PET-OMAD-S (machine-learned potential) gives Cs2ClF [P4/mmm] (remark: doubtful: the cell and its end members may not have kept one structure) an alloy formation enthalpy from the Fm-3m parent compounds CsF and CsCl of 89.78 meV atom⁻¹.